Calculated properties

At the r2SCAN+rVV10 level, tetragonal ZrO$_2$ in P42/nmc with Al at 6.25% and Ga at 6.25% of the cation sites and O vacancies at 3.12% of the O sites for charge neutrality (relaxed lattice parameters and positions (zero stress), one Zr$_{28}$Al$_2$Ga$_2$O$_{62}$ SQS, no configurational averaging) (remark: the tetragonal cell is distorted, and is tetragonal only on average) shows an effective CN of Al of 4.8, an average bond distance of Al to its bonded neighbors of 1.860 Å, an effective CN of Zr of 6.6, an average bond distance of Zr to its bonded neighbors of 2.144 Å, an effective CN of Ga of 4.5 and an average bond distance of Ga to its bonded neighbors of 1.907 Å. According to r2SCAN+rVV10, NaCl-type AlN with 4.17% Ca and 4.17% Ti substitution on the cation sublattice (relaxed lattice parameters and positions (zero stress), one Al$_{44}$Ca$_2$Ti$_2$N$_{48}$ SQS, no configurational averaging) has an effective CN of Al of 5.9, an average bond distance of Al to its bonded neighbors of 2.030 Å, an effective CN of Ti of 6.0, an average bond distance of Ti to its bonded neighbors of 2.057 Å, an effective CN of Ca of 6.0 and an average bond distance of Ca to its bonded neighbors of 2.215 Å. According to r2SCAN+rVV10, zinc blende Al0.67Sc0.33N with P on 8.33% of the anion sites (relaxed lattice parameters and positions (zero stress), one Al$_{32}$Sc$_{16}$P$_4$N$_{44}$ SQS, no configurational averaging) has an effective CN of Al of 3.7, an average bond distance of Al to its bonded neighbors of 1.918 Å, an effective CN of Sc of 3.9, an average bond distance of Sc to its bonded neighbors of 2.096 Å, an effective CN of N of 3.8 and an average bond distance of N to its bonded neighbors of 1.954 Å. According to r2SCAN+rVV10, AlN with dual cation substitution by Ca (25%) and Ti (25%) in the layered-hexagonal (h-BN-type) phase, layers held planar (relaxed lattice parameters and positions (zero stress), one Al$_{24}$Ca$_{12}$Ti$_{12}$N$_{48}$ SQS, no configurational averaging) has an effective CN of Al of 4.3, an average bond distance of Al to its bonded neighbors of 1.971 Å, an effective CN of Ca of 4.8, an average bond distance of Ca to its bonded neighbors of 2.280 Å, an effective CN of Ti of 4.2 and an average bond distance of Ti to its bonded neighbors of 1.981 Å.